We ran HSE06 on r2SCAN geometries on Mg on Ga's site at the As core of the Lomer edge dislocation in GaAs (F-43m) (Burgers vector 1/2⟨110⟩, line along ⟨110⟩, glide plane (001), core structure: 5/7 ring, one defect per 16.0 Å of line) (remark: the same calculation in r2SCAN missed its lab check in Si; includes the potential of a charged line, which depends on the cell; the crystal between the cell's cores is strongly sheared) and found that its defect–dislocation binding energy at E_F = E_V + 0.28 eV, positive for attraction is 1.25 eV and its defect–dislocation binding energy at E_F = E_V + 0.69 eV, positive for attraction is 1.25 eV.

When interstitial Ge at the 90° Shockley partial in Ge (Fd-3m) (Burgers vector 1/6⟨112⟩, line along ⟨110⟩, glide plane (111), core structure: glide set, with the double-period reconstruction, one defect per 16.1 Å of line) is calculated with HSE06 on r2SCAN geometries (remark: the same calculation in r2SCAN missed its lab check in Si; an electronic state is unsure), the defect–dislocation binding energy at E_F = E_V + 0.04 eV, positive for attraction is 1.47 eV and the defect–dislocation binding energy at E_F = E_V + 0.61 eV, positive for attraction is 2.28 eV.

We ran GGA-PBEsol on interstitial Cl at the 1/2⟨110⟩ 60° dislocation in Cu (Fm-3m) (Burgers vector 1/2⟨110⟩, line along ⟨110⟩, glide plane (111), one defect per 7.6 Å of line) (remark: the same calculation in r2SCAN missed its lab check) and found that its binding energy to the dislocation (positive = attractive) is 2.02 eV.

We ran HSE06 on r2SCAN geometries on interstitial Mo at the 30° Shockley partial in Si (Fd-3m) (Burgers vector 1/6⟨112⟩, line along ⟨110⟩, glide plane (111), core structure: glide set, with its core atoms paired along the line, one defect per 15.4 Å of line) (remark: the same calculation in r2SCAN missed its lab check) and found that its defect–dislocation interaction energy at defect charge q = 0, with attraction counted as positive is 0.08 eV and its defect–dislocation interaction energy at defect charge q = +1, with attraction counted as positive is 0.18 eV.

We ran GGA-PBEsol on Sb on Mo's site at the 1/2⟨111⟩ screw dislocation in Mo (Im-3m) (Burgers vector 1/2⟨111⟩, line along ⟨111⟩, one defect per 8.1 Å of line) (remark: the same calculation in r2SCAN missed its lab check in other metals) and found that its binding energy to the dislocation (positive = attractive) is 0.67 eV.

When Bi on W's site at the 1/2⟨111⟩ edge dislocation in W (Im-3m) (Burgers vector 1/2⟨111⟩, line along ⟨112⟩, glide plane (110), one defect per 7.7 Å of line) is calculated with GGA-PBEsol (remark: the same calculation in r2SCAN missed its lab check), the binding energy to the dislocation (positive = attractive) is 2.49 eV.

We ran dielectric-dependent r2SCAN hybrid on r2SCAN geometries on H on N's site at the threading screw (c-type) dislocation in GaN (P6_3mc) (Burgers vector [0001], line along [0001], lowest core structure found, one defect per 10.4 Å of line) (remark: the same calculation in r2SCAN missed its lab check in Si) and found that its binding energy to the dislocation (positive = attractive) for a mid-gap Fermi level, charge state +1 at the core and +2 in the bulk is 4.62 eV.

We ran r2SCAN meta-GGA on Mo on Si's site at the Si core of the basal 90° Shockley partial in SiC (P6_3mc) (4H polytype, Burgers vector 1/3⟨1-100⟩, line along ⟨11-20⟩, glide plane (0001), core structure: glide set, with the double-period reconstruction, one defect per 12.3 Å of line) (remark: this method missed its lab check in Si) and found that its defect–dislocation binding energy at E_F = E_V + 0.48 eV, positive for attraction is 1.24 eV and its defect–dislocation binding energy at E_F = E_V + 2.4 eV, positive for attraction is 1.25 eV.

When interstitial B at the 1/2⟨110⟩ edge dislocation in Ir (Fm-3m) (Burgers vector 1/2⟨110⟩, line along ⟨112⟩, glide plane (111), one defect per 9.4 Å of line) is calculated with r2SCAN on PBEsol geometries (remark: this method missed its lab check in other metals), the binding energy to the dislocation (positive = attractive) is 1.77 eV.